Calculated properties

| formula | symmetry | method | E_form [eV/atom] |
|---|---|---|---|
| scandium digermanide (ScGe2) | No. 63 | DFT-PBEsol | -0.66 |